DFT results

HfO4Zr (Pc), (Ga_Hf + W_Hf) complex, polar orthorhombic phase, Hf and Zr in alternate (001) planes, charge -1, spin 1, about C1 symmetry, nucleus: Zr with 7 O at 2.02 to 2.31 Å, 3.41 Å from the atom with the most spin | DD-PBE0 on HSE06 geometries (remark: hardly checked against measurements for such a metal; the isotropic part lacks core polarization) | ⁹¹Zr anisotropic hyperfine coupling constant b (A∥ = a + 2b): 0.25 MHz
monoclinic ZrO2 (P21/c), Ge on Zr's site next to Mg on Zr's site, charge -1, spin 1/2, about C1 symmetry, nucleus: Zr with 7 O at 2.04 to 2.29 Å, 6.69 Å from the atom with the most spin | PBEsol on HSE06 geometries (remark: this charge is never the stable one; the isotropic part lacks core polarization) | ⁹¹Zr anisotropic hyperfine coupling constant b (A∥ = a + 2b): -0.38 MHz